formula  symmetry  theory  result
Zn₃GeTe₅  P1, #1  HSE06  theoretical smallest direct band-gap energy Eg,dir 1.49 eV; theoretical Eg^SOC 1.09 eV
W₃TeSe₅  Cm, #8  G0W0 with spin-orbit coupling  theoretical bandgap energy 1.26 eV